Calculated properties

Formula	Case	Method	Remark	Total cross section for ionization by electron impact at 10 eV [Å²]	Total cross section for ionization by electron impact at 12 eV [Å²]	Total cross section for ionization by electron impact at 15 eV [Å²]	Total cross section for ionization by electron impact at 20 eV [Å²]	Total cross section for ionization by electron impact at 30 eV [Å²]	Total cross section for ionization by electron impact at 50 eV [Å²]
gaseous IrClBr3	name: tribromochloroiridium	binary-encounter-Bethe (BEB) theory on Hartree-Fock orbitals with an ωB97M-V threshold	not checked against measurements; its ionization threshold is unsure; Hartree-Fock's electronic state may differ from DFT's; a ground state's spin is unsure	0.0998	0.580	2.91	7.56	13.5	18.0
gaseous V(SH)2	name: bis(sulfanyl)vanadium	binary-encounter-Bethe (BEB) theory on Hartree-Fock orbitals with an ωB97M-V threshold	not checked against measurements; its ionization threshold is unsure; Hartree-Fock's electronic state may differ from DFT's	0.171	1.28	3.22	6.18	9.53	11.7
gaseous W(PF3)3	name: tris(trifluorophosphine)tungsten	binary-encounter-Bethe (BEB) theory on Hartree-Fock orbitals with an ωB97M-V threshold	not checked against measurements; Hartree-Fock's electronic state may differ from DFT's	0.563	1.53	2.83	5.19	11.1	17.3
gaseous ReO2(OH)	name: hydroxodioxorhenium	binary-encounter-Bethe (BEB) theory on Hartree-Fock orbitals with an ωB97M-V threshold	not checked against measurements; Hartree-Fock's electronic state may differ from DFT's	0.0248	0.262	0.698	2.19	4.79	7.25
gaseous ZrFCl2	name: dichlorofluorozirconium	binary-encounter-Bethe (BEB) theory on Hartree-Fock orbitals with an ωB97M-V threshold	not checked against measurements; Hartree-Fock's electronic state may differ from DFT's	0.207	0.417	1.41	3.94	7.33	10.1
gaseous Nb(NtBu)H3	name: (tert-butylimido)trihydridoniobium	binary-encounter-Bethe (BEB) theory on Hartree-Fock orbitals with an ωB97M-V threshold	not checked against measurements; Hartree-Fock's electronic state may differ from DFT's	0.0615	0.605	2.57	6.87	12.8	17.5
gaseous CoH(CO)4	name: tetracarbonylhydridocobalt	binary-encounter-Bethe (BEB) theory on Hartree-Fock orbitals with an ωB97M-V threshold	not checked against measurements; its ionization threshold is unsure; Hartree-Fock's electronic state may differ from DFT's	0.183	0.491	1.09	2.58	6.64	11.0
gaseous LaMe2(OH)	name: hydroxodimethyllanthanum	binary-encounter-Bethe (BEB) theory on Hartree-Fock orbitals with an ωB97M-V threshold	not checked against measurements; Hartree-Fock's electronic state may differ from DFT's	0.693	1.53	3.33	6.51	10.5	13.8
gaseous MoCl3	name: molybdenum trichloride	binary-encounter-Bethe (BEB) theory on Hartree-Fock orbitals with an ωB97M-V threshold	not checked against measurements; Hartree-Fock's electronic state may differ from DFT's	0.0885	0.357	1.54	4.93	9.21	12.6
gaseous TiCl3(NEtMe)	name: trichloro(ethylmethylamido)titanium	binary-encounter-Bethe (BEB) theory on Hartree-Fock orbitals with an ωB97M-V threshold	not checked against measurements; Hartree-Fock's electronic state may differ from DFT's	0.0883	0.359	2.04	6.96	14.0	20.1
gaseous Se(vinyl)2	name: divinylselenium	binary-encounter-Bethe (BEB) theory on Hartree-Fock orbitals with an ωB97M-V threshold	not checked against measurements	0.525	1.23	2.97	5.84	9.98	13.2
gaseous HfF2(NMe2)2	name: bis(dimethylamido)difluorohafnium	binary-encounter-Bethe (BEB) theory on Hartree-Fock orbitals with an ωB97M-V threshold	not checked against measurements; Hartree-Fock's electronic state may differ from DFT's	0.292	0.879	2.02	5.64	12.0	17.9
gaseous LiH	name: lithium hydride	binary-encounter-Bethe (BEB) theory on Hartree-Fock orbitals with an ωB97M-V threshold	not checked against measurements	0.668	1.35	2.11	2.86	3.40	3.36
gaseous Mg(SH)2	name: bis(sulfanyl)magnesium	binary-encounter-Bethe (BEB) theory on Hartree-Fock orbitals with an ωB97M-V threshold	not checked against measurements	0.122	1.19	3.20	6.16	9.36	11.2
gaseous TaF3(OH)	name: trifluoro(hydroxo)tantalum	binary-encounter-Bethe (BEB) theory on Hartree-Fock orbitals with an ωB97M-V threshold	not checked against measurements; Hartree-Fock's electronic state may differ from DFT's	0.116	0.269	0.462	1.36	3.83	6.42
gaseous SnMe(NH2)	name: amido(methyl)tin	binary-encounter-Bethe (BEB) theory on Hartree-Fock orbitals with an ωB97M-V threshold	not checked against measurements	0.512	1.26	2.57	4.89	7.82	9.84
gaseous SnClBr2	name: dibromochlorotin	binary-encounter-Bethe (BEB) theory on Hartree-Fock orbitals with an ωB97M-V threshold	not checked against measurements	0.0820	0.376	2.55	6.38	10.9	14.0
gaseous AlCl(OH2)	name: aquachloroaluminium	binary-encounter-Bethe (BEB) theory on Hartree-Fock orbitals with an ωB97M-V threshold	not checked against measurements	0.536	1.18	2.60	4.70	7.25	8.94
gaseous WBr2	name: tungsten dibromide	binary-encounter-Bethe (BEB) theory on Hartree-Fock orbitals with an ωB97M-V threshold	not checked against measurements; Hartree-Fock's electronic state may differ from DFT's	0.186	0.729	2.98	6.42	10.2	12.7
gaseous GeHI	name: iodogermylene	binary-encounter-Bethe (BEB) theory on Hartree-Fock orbitals with an ωB97M-V threshold	not checked against measurements	0.254	1.39	3.45	5.95	8.64	9.88
gaseous AlH3(thf)	name: trihydrido(tetrahydrofuran)aluminium	binary-encounter-Bethe (BEB) theory on Hartree-Fock orbitals with an ωB97M-V threshold	not checked against measurements	0.104	0.987	2.51	5.72	10.5	14.4
gaseous Ir(O2CH)3	name: tris(formato)iridium	binary-encounter-Bethe (BEB) theory on Hartree-Fock orbitals with an ωB97M-V threshold	not checked against measurements; Hartree-Fock's electronic state may differ from DFT's	0.102	0.314	1.23	4.01	9.53	15.1
gaseous Ga(allyl)Me2	name: (allyl)dimethylgallium	binary-encounter-Bethe (BEB) theory on Hartree-Fock orbitals with an ωB97M-V threshold	not checked against measurements	0.327	0.976	2.36	6.05	11.2	15.6
gaseous IrH(PF3)4	name: hydridotetrakis(trifluorophosphine)iridium	binary-encounter-Bethe (BEB) theory on Hartree-Fock orbitals with an ωB97M-V threshold	not checked against measurements; Hartree-Fock's electronic state may differ from DFT's	0.132	0.640	1.62	3.84	10.9	19.1
gaseous YH2(NH2)	name: amidodihydridoyttrium	binary-encounter-Bethe (BEB) theory on Hartree-Fock orbitals with an ωB97M-V threshold	not checked against measurements; Hartree-Fock's electronic state may differ from DFT's	0.210	1.16	2.66	4.70	6.91	8.36
gaseous GeCl3(NEt2)	name: trichloro(diethylamino)germane	binary-encounter-Bethe (BEB) theory on Hartree-Fock orbitals with an ωB97M-V threshold	not checked against measurements	0.159	0.455	2.19	7.57	15.5	22.3
gaseous ZnH(OtBu)	name: (tert-butoxo)hydridozinc	binary-encounter-Bethe (BEB) theory on Hartree-Fock orbitals with an ωB97M-V threshold	not checked against measurements	0.0714	0.365	1.52	4.66	9.47	13.8
gaseous GaMe3(NHMe2)	name: (dimethylamine)trimethylgallium	binary-encounter-Bethe (BEB) theory on Hartree-Fock orbitals with an ωB97M-V threshold	not checked against measurements	0.435	1.17	2.83	7.28	13.8	19.2
gaseous RhBr3	name: rhodium tribromide	binary-encounter-Bethe (BEB) theory on Hartree-Fock orbitals with an ωB97M-V threshold	not checked against measurements; Hartree-Fock's electronic state may differ from DFT's; a ground state's spin is unsure	0.177	1.28	3.87	8.01	12.9	16.5
gaseous GeH2(OMe)	name: dihydrido(methoxo)germanium	binary-encounter-Bethe (BEB) theory on Hartree-Fock orbitals with an ωB97M-V threshold	not checked against measurements	0.238	0.499	1.33	3.06	5.75	7.89
gaseous SnHEt3	name: triethylhydridotin	binary-encounter-Bethe (BEB) theory on Hartree-Fock orbitals with an ωB97M-V threshold	not checked against measurements	0.336	1.23	3.21	8.13	15.1	20.5
gaseous ZrCl2(NH2)2	name: diamidodichlorozirconium	binary-encounter-Bethe (BEB) theory on Hartree-Fock orbitals with an ωB97M-V threshold	not checked against measurements; Hartree-Fock's electronic state may differ from DFT's	0.00809	0.302	1.96	5.54	10.3	14.1